α-cristobalite SiO₂(101) at a hydroxyl coverage of 4.9 nm⁻² (one OH per silanol Si), reaction Si-O-H* + Sn(NMe2)4 → Si-O-Sn(NMe2)3* + HNMe2 (next cycle's ligand exchange; following O-H* + SiCl4 → O-SiCl3* + HCl and then O-SiCl3* + H2O → O-SiCl2(OH)* + HCl and then O-SiCl2(OH)* + H2O → O-SiCl(OH)2* + HCl and then O-SiCl(OH)2* + H2O → O-Si(OH)3* + HCl; the grafted Si is bonded to one O of the surface), 1.63 nm² supercell by rev-vdW-DF2//r2SCAN+rVV10 (remark: not checked against measurements) -> reactant adsorption energy (negative if bound) -1.45 eV, ΔE_rxn (separated reactants → separated products) -1.16 eV, energy of reaction ΔE_r at the most favourable site studied (reactants and products both separated) -1.43 eV, ΔE (separated reactants → adsorbed products, before desorption) -1.91 eV, ΔE_des (gaseous product) 0.76 eV